Formula & Space group & Method & Result \\
\hline
tetragonal Al2MoO6 & P4_2/mnm, #136 & r2SCAN meta-GGA & electron density of states mass 1.3 m_e; effective density of conduction states at 300 K 3.6e+19 per cm³; distance to the next conduction band 0.85 eV; hole mass 1.7 m_e; hole density of states mass 1.7 m_e; effective density of valence states at 300 K 5.8e+19 per cm³ \\
monoclinic K2NpBr4Cl2 & C2/m, #12 & r2SCAN+rVV10 & electron density of states mass 14 m_e; effective density of conduction states at 300 K 1.4e+21 per cm³; distance to the next conduction band of its spin 0.01 eV; hole mass 19 m_e; hole density of states mass 9.8 m_e; effective density of valence states at 300 K 7.7e+20 per cm³ \\
tetragonal Cu2InO4 & I4_1/a, #88 & r2SCAN meta-GGA & electron density of states mass 2.7 m_e; effective density of conduction states at 300 K 1.1e+20 per cm³; distance to the next conduction band of its spin 0.33 eV; hole mass 3.8 m_e; hole density of states mass 8.8 m_e; effective density of valence states at 300 K 6.6e+20 per cm³ \\
LiFeF4 & C2/c & r2SCAN+U & electron density of states mass 29 m_e; effective density of conduction states at 300 K 4e+21 per cm³; distance to the next conduction band of its spin 0.00 eV; hole mass 7.6 m_e; hole density of states mass 8.6 m_e; effective density of valence states at 300 K 6.3e+20 per cm³ \\
triclinic C10H11ClN2OS & P-1, #2 & r2SCAN+rVV10 & electron density of states mass 4.8 m_e; effective density of conduction states at 300 K 2.7e+20 per cm³; distance to the next conduction band 0.01 eV; hole mass 9.7 m_e; hole density of states mass 12 m_e; effective density of valence states at 300 K 9.8e+20 per cm³ \\
Cs3NbCl7 & P4/mbm & r2SCAN+rVV10 & electron density of states mass 1.9 m_e; effective density of conduction states at 300 K 6.8e+19 per cm³; distance to the next conduction band of its spin 0.00 eV; distance to the conduction bottom of the other spin 0.45 eV; hole mass 18 m_e; hole density of states mass 8.8 m_e \\
K3In3SnBr8 & R-3m & r2SCAN+rVV10 & electron density of states mass 0.55 m_e; effective density of conduction states at 300 K 1e+19 per cm³; distance to the next conduction band 0.60 eV; hole mass 3.2 m_e; hole density of states mass 8.0 m_e; effective density of valence states at 300 K 5.6e+20 per cm³ \\
tetragonal Ac2CuO4 & I4/mmm, #139 & r2SCAN meta-GGA & electron density of states mass 3.4 m_e; effective density of conduction states at 300 K 1.6e+20 per cm³; distance to the next conduction band of its spin 3.75 eV; hole mass 1.5 m_e; hole density of states mass 3.8 m_e; effective density of valence states at 300 K 1.8e+20 per cm³ \\
Li2WO4-IV & C2/c & r2SCAN meta-GGA & electron density of states mass 15 m_e; effective density of conduction states at 300 K 1.4e+21 per cm³; distance to the next conduction band 0.16 eV; hole mass 3.6 m_e; hole density of states mass 6.5 m_e; effective density of valence states at 300 K 4.2e+20 per cm³ \\
orthorhombic CH10AlFN2O6P2 & Cmcm, #63 & r2SCAN+rVV10 & electron density of states mass 0.57 m_e; effective density of conduction states at 300 K 1.1e+19 per cm³; distance to the next conduction band 1.74 eV; hole mass 11 m_e; hole density of states mass 13 m_e; effective density of valence states at 300 K 1.2e+21 per cm³ \\
rhombohedral CuSc2SbO6 & R3, #146 & r2SCAN meta-GGA & electron density of states mass 0.60 m_e; effective density of conduction states at 300 K 1.2e+19 per cm³; distance to the next conduction band 1.54 eV; hole mass 9.2 m_e; hole density of states mass 20 m_e; effective density of valence states at 300 K 2.3e+21 per cm³ \\
orthorhombic KTlAg2I4 & I222, #23 & r2SCAN+rVV10 & electron density of states mass 3.0 m_e; effective density of conduction states at 300 K 1.3e+20 per cm³; distance to the next conduction band 1.19 eV; hole mass 0.65 m_e; hole density of states mass 0.81 m_e; effective density of valence states at 300 K 1.8e+19 per cm³ \\
triclinic C6H20CoN2O12 & P-1, #2 & r2SCAN+U+rVV10 & electron density of states mass 16 m_e; effective density of conduction states at 300 K 1.5e+21 per cm³; distance to the next conduction band of its spin 0.67 eV; distance to the conduction bottom of the other spin 0.67 eV; hole mass 35 m_e; hole density of states mass 19 m_e \\
BiAlO3 & I4/mcm & r2SCAN meta-GGA & electron density of states mass 0.41 m_e; effective density of conduction states at 300 K 6.7e+18 per cm³; distance to the next conduction band 2.18 eV; hole mass 1.5 m_e; hole density of states mass 3.0 m_e; effective density of valence states at 300 K 1.3e+20 per cm³ \\
hexagonal BaO & P6_3/mmc, #194 & r2SCAN meta-GGA & electron density of states mass 1.4 m_e; effective density of conduction states at 300 K 4.2e+19 per cm³; distance to the next conduction band 0.00 eV; hole mass 4.3 m_e; hole density of states mass 9.1 m_e; effective density of valence states at 300 K 6.9e+20 per cm³ \\
Li2NbO2N & C2/c & r2SCAN meta-GGA & electron density of states mass 0.66 m_e; effective density of conduction states at 300 K 1.4e+19 per cm³; distance to the next conduction band 1.32 eV; hole mass 0.79 m_e; hole density of states mass 2.7 m_e; effective density of valence states at 300 K 1.1e+20 per cm³ \\
trigonal InAlTeO6 & P-31c, #163 & r2SCAN meta-GGA & electron density of states mass 0.31 m_e; effective density of conduction states at 300 K 4.2e+18 per cm³; distance to the next conduction band 1.73 eV; hole mass 7.5 m_e; hole density of states mass 23 m_e; effective density of valence states at 300 K 2.7e+21 per cm³ \\
In5As3S3 & Pmm2 & r2SCAN+rVV10 & electron density of states mass 0.11 m_e; effective density of conduction states at 300 K 9e+17 per cm³; distance to the next conduction band 1.33 eV; hole mass 0.29 m_e; hole density of states mass 0.93 m_e; effective density of valence states at 300 K 2.3e+19 per cm³ \\
tetragonal Fr3OsO4 & I4/mmm, #139 & r2SCAN meta-GGA & electron density of states mass 5.0 m_e; effective density of conduction states at 300 K 2.8e+20 per cm³; distance to the next conduction band of its spin 0.04 eV; distance to the conduction bottom of the other spin 0.20 eV; hole mass 9.0 m_e; hole density of states mass 4.2 m_e \\
TlY(SO4)2 & P-3m1 & r2SCAN meta-GGA & electron density of states mass 0.64 m_e; effective density of conduction states at 300 K 1.3e+19 per cm³; distance to the next conduction band 0.59 eV; hole mass 5.9 m_e; hole density of states mass 18 m_e; effective density of valence states at 300 K 1.9e+21 per cm³ \\
monoclinic C11H7Cl2NS & P2_1, #4 & r2SCAN+rVV10 & electron density of states mass 4.7 m_e; effective density of conduction states at 300 K 2.6e+20 per cm³; distance to the next conduction band 0.07 eV; hole mass 7.2 m_e; hole density of states mass 13 m_e; effective density of valence states at 300 K 1.1e+21 per cm³ \\
monoclinic Na3Mg2OsO6 & C2/m, #12 & r2SCAN meta-GGA & electron density of states mass 11 m_e; effective density of conduction states at 300 K 9.1e+20 per cm³; distance to the next conduction band of its spin 0.02 eV; hole mass 4.1 m_e; hole density of states mass 5.3 m_e; effective density of valence states at 300 K 3.1e+20 per cm³ \\
KZrSe2F & P21/m & r2SCAN+rVV10 & electron density of states mass 3.4 m_e; effective density of conduction states at 300 K 1.6e+20 per cm³; distance to the next conduction band 0.25 eV; hole mass 0.48 m_e; hole density of states mass 1.8 m_e; effective density of valence states at 300 K 6.1e+19 per cm³ \\
orthorhombic CoMnCrO4 & Imma, #74 & r2SCAN+U & electron density of states mass 1.1 m_e; effective density of conduction states at 300 K 2.9e+19 per cm³; distance to the next conduction band of its spin 0.00 eV; hole mass 11 m_e; hole density of states mass 14 m_e; effective density of valence states at 300 K 1.3e+21 per cm³ \\